compound; case; theory; remark; intrinsic coercive field from the path's steepest slope (forward) [MV/cm]; intrinsic coercive field from the path's steepest slope (backward) [MV/cm]
wurtzite AlN:Zr with 6.25% cation-site substitution and 2.08% of cation sites vacant for charge compensation; (0001) thin film, in-plane biaxial strain -3%, one Al44Zr3N48 quasirandom supercell, homogeneous ferroelectric switching along the path through the planar h-BN-like configuration; DFT (LDA); "the same calculation in r2SCAN+rVV10 missed its lab check; real films switch at far lower fields"; 42.0; 41.9
B-Y co-doped wurtzite AlN with 4.17% B and 4.17% Y on the cation sites; zero stress, single Al44B2Y2N48 SQS, homogeneous polarization switching via the nonpolar h-BN-like phase; DFT (LDA); "the same calculation in r2SCAN+rVV10 missed its lab check; real films switch at far lower fields"; 29.3; 29.7
polar orthorhombic (Pca21) Hf0.5Zr0.5O2 with Ti on 12.5% of the cation sites; biaxially strained (+2%) (001) film, single Hf14Zr14Ti4O64 SQS, coherent polarization reversal by exchange of the polar and nonpolar spacer layers; r2SCAN+rVV10; "this method missed its lab check; the path passes a structure below both polar states; real films switch at far lower fields"; 28.4; 21.6
Be-Ge co-doped wurtzite GaN with 25% Be and 25% Ge on the cation sites; zero stress, single Ga24Be12Ge12N48 SQS, homogeneous polarization switching via the nonpolar h-BN-like phase; DFT-r2SCAN; "the same calculation in r2SCAN+rVV10 missed its lab check; real films switch at far lower fields"; 39.5; 40.0
Zn-Si co-doped wurtzite AlN with 16.7% Zn and 16.7% Si on the cation sites; (0001) thin film, in-plane biaxial strain +3%, one Al32Zn8Si8N48 quasirandom supercell, homogeneous ferroelectric switching along the path through the planar h-BN-like configuration; DFT (LDA); "the same calculation in r2SCAN+rVV10 missed its lab check; real films switch at far lower fields"; 28.6; 28.7
wurtzite AlN with In on 12.5% of the cation sites and La on 12.5% of the cation sites; stress-free, one quasi-random Al36In6La6N48 cell, uniform polarization reversal through the layered hexagonal structure; DFT-r2SCAN; "the same calculation in r2SCAN+rVV10 missed its lab check; real films switch at far lower fields"; 32.6; 31.1
wurtzite Al0.67Sc0.33N with substitutional Zn (4.17% of cations) and substitutional O (4.17% of anions); zero stress, single Al30Sc16Zn2N46O2 SQS, homogeneous polarization switching via the nonpolar h-BN-like phase; DFT-r2SCAN; "the same calculation in r2SCAN+rVV10 missed its lab check; real films switch at far lower fields"; 13.0; 13.3
Pca2₁ ZrO2 with 12.5% Gd on cation sites and 6.25% F on anion sites; mechanically free, single SQS configuration Zr28Gd4O60F4, uniform polarization flip, spacer layers turn polar and polar layers turn into spacers; r2SCAN+rVV10; "this method missed its lab check; real films switch at far lower fields"; 10.1; 5.0
polar o-HfO2 with 6.25% of the cations replaced by Lu and 1.56% of the O sites left vacant as compensation; (111)-oriented film at 0% epitaxial strain, biaxial, one Hf30Lu2O63 special quasirandom structure, uniform switching through the Pbcm phase, oxygen ions passing through the cation planes; DFT-r2SCAN; "the same calculation in r2SCAN+rVV10 missed its lab check; real films switch at far lower fields"; 19.9; 19.4
polar orthorhombic (Pca21) ZrO2 with Sc on 6.25% of the cation sites and Mo on 3.12% of the cation sites; stress-free, one quasi-random Zr29Sc2MoO64 cell, uniform polarization reversal with the polar and spacer layers swapping roles; DFT-PBEsol; "the same calculation in r2SCAN+rVV10 missed its lab check; another path to the same state is lower; real films switch at far lower fields"; 14.3; 12.7
polar orthorhombic (Pca21) HfO2 with Ti on 6.25% of the cation sites; biaxially strained (-2%) (111) film, single Hf30Ti2O64 SQS, coherent polarization reversal by exchange of the polar and nonpolar spacer layers; DFT (LDA); "the same calculation in r2SCAN+rVV10 missed its lab check; real films switch at far lower fields"; 15.8; 16.2
Sr-Zr co-doped wurtzite GaN with 12.5% Sr and 12.5% Zr on the cation sites; zero stress, single Ga36Sr6Zr6N48 SQS, homogeneous polarization switching via the nonpolar h-BN-like phase; DFT (LDA); "the same calculation in r2SCAN+rVV10 missed its lab check; real films switch at far lower fields"; 27.7; 27.6
polar o-ZrO2 co-doped on the cation sublattice with Al (3.12%) and V (3.12%); zero external stress, single Zr30AlVO64 SQS cell, concerted ferroelectric switching via tetragonal geometry; r2SCAN+rVV10; "this method missed its lab check; real films switch at far lower fields"; 8.5; 6.5
polar orthorhombic (Pca21) HfO2 with Y on 6.25% of the cation sites and compensating vacancies on 1.56% of the O sites; (001) film at -1% biaxial strain, one quasi-random Hf30Y2O63 cell, uniform polarization reversal with the polar and spacer layers swapping roles; r2SCAN+rVV10; "this method missed its lab check; real films switch at far lower fields"; 14.8; 11.3
polar orthorhombic (Pca21) ZrO2; (011) orientation, -3% biaxial strain, uniform P reversal, +P → tetragonal → -P; DFT-PBEsol; "the same calculation in r2SCAN+rVV10 missed its lab check; real films switch at far lower fields"; 8.8; 8.6
polar orthorhombic (Pca21) HfO2 with La on 6.25% of the cation sites and Nb on 6.25% of the cation sites; (001) film at 0% biaxial strain, one quasi-random Hf28La2Nb2O64 cell, uniform polarization reversal through the tetragonal structure; r2SCAN+rVV10; "this method missed its lab check; real films switch at far lower fields"; 12.8; 14.1
polar o-ZrO2 with 6.25% of the cations replaced by Er and 1.56% of the O sites left vacant as compensation; biaxially strained (+2%) (111) film, single Zr30Er2O63 SQS, coherent polarization reversal by exchange of the polar and nonpolar spacer layers; DFT (LDA); "the same calculation in r2SCAN+rVV10 missed its lab check; real films switch at far lower fields"; 4.9; 4.6
polar orthorhombic (Pca21) Hf0.5Zr0.5O2 with Sn on 6.25% of the cation sites; biaxially strained (-2%) (001) film, single Hf15Zr15Sn2O64 SQS, coherent polarization reversal by exchange of the polar and nonpolar spacer layers; DFT-r2SCAN; "the same calculation in r2SCAN+rVV10 missed its lab check; real films switch at far lower fields"; 15.5; 15.4
polar orthorhombic (Pca21) HfO2 with Ce on 6.25% of the cation sites; (001)-oriented film at +3% epitaxial strain, biaxial, one Hf30Ce2O64 special quasirandom structure, uniform switching through the Pbcm phase, oxygen ions passing through the cation planes; DFT-PBEsol; "the same calculation in r2SCAN+rVV10 missed its lab check; real films switch at far lower fields"; 15.8; 15.9
Ca-Zr co-doped wurtzite AlN with 8.33% Ca and 8.33% Zr on the cation sites; (0001) thin film, in-plane biaxial strain -2%, one Al40Ca4Zr4N48 quasirandom supercell, homogeneous ferroelectric switching along the path through the planar h-BN-like configuration; DFT (LDA); "the same calculation in r2SCAN+rVV10 missed its lab check; real films switch at far lower fields"; 38.3; 36.6
polar orthorhombic (Pca21) HfO2 with Ti on 12.5% of the cation sites; (001) film at -2% biaxial strain, one quasi-random Hf28Ti4O64 cell, uniform polarization reversal through the tetragonal structure; DFT-PBEsol; "the same calculation in r2SCAN+rVV10 missed its lab check; the tetragonal structure is distorted; real films switch at far lower fields"; 16.1; 26.9
wurtzite ZnS with Cd on 16.7% of the cation sites; stress-free, one quasi-random Zn40Cd8S48 cell, uniform polarization reversal through the layered hexagonal structure; DFT-r2SCAN; "the same calculation in r2SCAN+rVV10 missed its lab check; real films switch at far lower fields"; 29.4; 29.2
polar orthorhombic (Pca21) HfO2 with Ce on 12.5% of the cation sites; (111) film at -2% biaxial strain, one quasi-random Hf28Ce4O64 cell, uniform polarization reversal through the tetragonal structure; DFT-r2SCAN; "the same calculation in r2SCAN+rVV10 missed its lab check; the tetragonal structure is distorted; real films switch at far lower fields"; 19.1; 12.0
polar orthorhombic (Pca21) ZrO2 with Ti on 12.5% of the cation sites; biaxially strained (0%) (111) film, single Zr28Ti4O64 SQS, coherent polarization reversal by exchange of the polar and nonpolar spacer layers; DFT-r2SCAN; "the same calculation in r2SCAN+rVV10 missed its lab check; real films switch at far lower fields"; 6.1; 6.5
wurtzite AlN with Mg on 16.7% of the cation sites and Hf on 16.7% of the cation sites; (0001) film at -1% biaxial strain, one quasi-random Al32Mg8Hf8N48 cell, uniform polarization reversal through the layered hexagonal structure; r2SCAN+rVV10; "this method missed its lab check; real films switch at far lower fields"; 28.4; 27.9
wurtzite ZnO:La with 12.5% cation-site substitution and 6.25% of cation sites vacant for charge compensation; zero stress, single Zn39La6O48 SQS, homogeneous polarization switching via the nonpolar h-BN-like phase; DFT-r2SCAN; "the same calculation in r2SCAN+rVV10 missed its lab check; real films switch at far lower fields"; 18.6; 16.0
polar o-ZrO2 co-doped on the cation sublattice with Ba (6.25%) and Nb (12.5%); mechanically free, single SQS configuration Zr26Nb4Ba2O64, uniform polarization flip, spacer layers turn polar and polar layers turn into spacers; DFT-r2SCAN; "the same calculation in r2SCAN+rVV10 missed its lab check; real films switch at far lower fields"; 8.0; 7.8